At the PBE0@PBE level, a 2D sheet of MoW2S3Se3 (Cm, No. 8) (1 layer thick) shows a computed E_g^dir of 2.951 eV.
At the PBEsol level, silver replacing molybdenum (Ag(Mo)) in Mo2WTa (Fm-3m, No. 225) (substituted fraction x = 1/16) shows a cell parameter a of 6.342 Å, an average distance from the impurity site to the 8 nearest atoms of 2.787 Å and a relative change in mean atomic volume of 0.292 %.
At the PBE level, a neutral niobium vacancy (V(Nb)) in C15 Cr2Nb (Fd-3m, No. 227) (in the chromium-rich limit, using a cell of 24 atoms) shows an E_form of 4.1 eV.
According to HSE06@PBE, the GaAs (110) surface (16.0 Å thick film) has a computed E_g^dir of 1.507 eV. In experiments on bulk GaAs (cubic, F-43m), the band gap is 1.4 eV (298 K).
According to vdW-DF-C09, hcp Y has a D(E) averaged from about 0.2 eV below to about 0.2 eV above E_F of 1.942 states/eV per atom and a mean Fermi velocity ⟨v_F⟩ of 2.580 10⁵ m/s.
At the PBE level, TiHfSrBaO6 (P4/nmm, No. 129) (remark: doubtful: it includes the strain energy of another functional's geometry) shows a ΔH_f of -3.3 eV atom⁻¹.
According to PBE, HfRb2I2Cl4 (I4/mmm, No. 139) (remark: doubtful: the cell and its end members may not have kept one structure) has a Rb2HfCl6–Rb2HfI6 mixing energy (Fm-3m endmembers as reference) of 8.260 meV/atom.
At the PBEsol+D3(BJ) level, the γ-AlH3 (010) surface (11.0 Å thick film) shows an electron affinity of 3.5 eV.
According to PBE, the cotunnite-type BaH2 (001) surface (11.6 Å thick film) (remark: doubtful: it includes the strain energy of another functional's geometry) has a surface energy γ of 0.4 J/m².
At the r2SCAN+D4 level, a neutral Cd-on-Zn antisite in Cd2MgZnS3Te (Pm) (32-atom cell, from the pure elements) (remark: doubtful: it includes the strain energy of another functional's geometry) shows an E_form of 0.3 eV.
At the vdW-DF-C09 level, the NiAs-type PtSb (10-10) surface (7.3 Å thick film) shows a D(E) averaged from about 0.2 eV below to about 0.2 eV above E_F of 0.681 states/eV per atom.
According to PET-OMAD-S+D3(BJ) (machine-learned potential), a 2D sheet of In2TeSe (R3m, No. 160) (2-layer) has an energy of cleavage of 0.5 J/m².
At the PBEsol level, the Zn4HgSe3Te2 (11-20) surface (R3m, No. 160) (4.2 Å thick film) shows an ionization energy of 5.5 eV.
According to PBE, HgCd4Te5 (Imm2, No. 44) has an isotropic shear modulus μ (Hill approximation) of 13.17 GPa and a Young's modulus (Voigt–Reuss–Hill average) of 35.04 GPa.
According to PBE+D3, Pb2Cs2I3ClBr2 (Fmmm, No. 69) has a ΔH_f of -1.5 eV atom⁻¹.
According to SevenNet-l3i5 (machine-learned potential), silicon replacing zirconium (Si(Zr)) in ZrHfO4 (P-4m2, No. 115) (substituted fraction x = 1/4) has an energy of substitution of 2.5 eV.
At the WC level, V3GeN (Cmcm, No. 63) (remark: doubtful: it includes the strain energy of another functional's geometry) shows a ΔH_f of -0.9 eV atom⁻¹.
According to PBE+D3(BJ), a 2D sheet of MoSSe (P63mc, No. 186) (4-layer) (remark: doubtful) has an ionization energy of 3.6 eV.
At the PBEsol level, the (11-20) surface of PdAu (P-6m2) (8.4 Å film) shows a surface energy γ of 1.6 J/m².
At the PBEsol level, magnesium replacing aluminum (Mg(Al)) in AlYO3 (R32, No. 155) (substituted fraction x = 1/8) shows a computed largest energy gap near the Fermi level of 4.130 eV and a computed energy of the lowest unoccupied state relative to the highest occupied state of 0.000 eV.
According to r2SCAN, the GaSb (100) surface (I-4m2, No. 119) (13.6 Å thick film) has a D(E) averaged from about 0.2 eV below to about 0.2 eV above E_F of 0.396 states/eV per atom.
At the r2SCAN level, Sn2GeSi5 (Cmm2, No. 35) shows a cell parameter a of 8.088 Å, a cell length b of 8.110 Å and a c of 5.781 Å.
According to r2SCAN+rVV10, W3NbSe8 (P-6m2, No. 187) has a cell parameter a of 3.339 Å and a c of 26.13 Å.
At the PBEsol level, Sn2ZrGeO8 (I-4, No. 82) (remark: doubtful) shows a hole eff. mass (directional harmonic avg.) of 2.825 mₑ.
According to LDA, ZrSi2 (Fddd, No. 70) has a D(E) averaged from about 0.4 eV below to about 0.4 eV above E_F of 0.358 states/eV per atom.
According to r2SCAN, the (001) surface of TiGeSi (C2/c) (10.8 Å film) has an E_vac − E_F of 3.9 eV.
According to PBEsol, the (111) surface of CoCu3 (Pm-3m) (6.1 Å film) has a net magnetic moment μ of 0.3 μB/atom.
At the MACE-MPA-0 (machine-learned potential) level, Ga4Al4SiGe3O20 (P1) shows a GaAlGeO5–GaAlSiO5 mixing energy (Pc endmembers as reference) of 0.614 meV/atom.
At the LDA level, neutral antimony on the germanium site (Sb(Ge)) (site 2 of 2) in ScGe2SbTe5 (P3m1, No. 156) (pure-element reservoirs, 36-atom supercell) shows an E_form of 0.6 eV.
According to PBE, the tetragonal Pt2Si (100) surface (6.0 Å thick film) has an E_vac − E_F of 5.1 eV. When Pt2Si (I4/mmm) is measured, the work function is 5.6 eV.
At the PBE level, Al2In3As2Sb3 (R3m, No. 160) shows a cell parameter a of 4.444 Å, a c of 54.54 Å, a ρ_calc of 4.880 g/cm³, an avg. NN distance r_NN of 2.666 Å and a minimum distance between any two atoms of 2.481 Å.
According to PBEsol, the NiPdGeSi (010) surface (Pmc21, No. 26) (18.2 Å thick film) has an E_vac − E_F of 4.4 eV.